RbCrTeO6 (P312) by r²SCAN+SOC -> magnetic moment per atom 0.11 μB per atom
Pt5Ni (P4/mmm), opposite spins on successive (100) layers by GGA-PBEsol (remark: doubtful) -> magnetic moment per atom 0.00 μB per atom
V2Pd3Pt3 (Fmmm) by GGA-PBEsol -> magnetic moment per atom 0.29 μB per atom
Pt4Mn3Fe (I4/mmm), at the lattice parameters of Ni4Mn3Fe by r²SCAN-L -> magnetic moment per atom 1.62 μB per atom
MnZnS2 (P3m1), ferromagnetic order by LDA -> magnetic moment per atom 1.25 μB per atom
Mo2IrCo5 (Amm2), [010], [100] shear strain component = +0.75% by GGA-PBEsol -> magnetic moment per atom 0.19 μB per atom
CoCuAl (Imma) by GGA-PBEsol (remark: doubtful) -> magnetic moment per atom 0.37 μB per atom
UCo2Si2 (P4/nmm) by r²SCAN (remark: doubtful: the cell isn't fully relaxed) -> magnetic moment per atom 0.33 μB per atom
CrMnF6 (R-3), at the lattice parameters of CrNiF6 by vdW-DF-cx -> magnetic moment per atom 0.12 μB per atom
Eu2Pt (Fm-3m) by WC -> magnetic moment per atom 4.66 μB per atom
W2FeB2 (P4/mbm), [001] axis strained uniaxially by +0.5% by PBEsol+SOC -> magnetic moment per atom 0.33 μB per atom
MnPtS2 (R-3m) by GGA-PBEsol -> magnetic moment per atom 0.47 μB per atom